Simulation summary

Q: What does r2SCAN+rVV10 give for AgIn8As7S32 [P1]?
A: The rigidity modulus is 11 GPa and the Young's modulus is 28 GPa.

Q: What does r2SCAN meta-GGA give for monoclinic Sm<sub>2</sub>Mo<sub>2</sub>C<sub>3</sub> [No. 14]?
A: The bulk modulus K is 158 GPa.

Q: What does r2SCAN meta-GGA give for orthorhombic Cu<sub>48</sub>Sn<sub>15</sub>As [No. 42] (no spin)?
A: The cell volume per atom is 14.0 A^3/atom.

Task: estimate the r2SCAN+rVV10 result for monoclinic Ag<sub>2</sub>PbHgTeSe<sub>3</sub> [No. 8].
Answer: net magnetic moment μ 0.00 μB per atom

Task: estimate the HSE06 hybrid DFT result for CuIn2AsTe2 [I-4m2].
Answer: calculated minimum direct energy gap 0.61 eV and calculated electronic band gap E<sub>g</sub> with SOC included 0.41 eV

Task: estimate the r2SCAN meta-GGA result for hexagonal Ca<sub>2</sub>Co<sub>2</sub>Cl [No. 194].
Answer: formation energy per atom -0.78 eV per atom

Task: estimate the r2SCAN+rVV10 result for cubic Sc<sub>3</sub>AsTe<sub>3</sub> [No. 214].
Answer: bulk modulus K 52 GPa

Task: estimate the r2SCAN+rVV10 result for spinel ZnSc<sub>2</sub>Se<sub>4</sub>.
Answer: cell volume per atom 23.5 A^3/atom

Q: What does r2SCAN+rVV10 give for trigonal In<sub>2</sub>Ga<sub>4</sub>O<sub>9</sub> [No. 165]?
A: The calculated minimum direct energy gap is 2.80 eV.

Q: What does HSE06 hybrid DFT give for MgTe2O5 [Pbcn]?
A: The calculated minimum direct energy gap is 3.37 eV.

Task: estimate the HSE06 hybrid DFT result for monoclinic SrBi<sub>2</sub>O<sub>4</sub> [No. 12].
Answer: calculated minimum direct energy gap 3.82 eV

Task: estimate the the study of doping limits (r2SCAN, against HSE06's band edges) result for tetragonal ordered ZnTe<sub>0.5</sub>Se<sub>0.5</sub> [No. 122].
Answer: n-type doping limit below the CBM 0.09 eV and lowest Fermi level attainable by p-type doping, referenced to the VBM -0.44 eV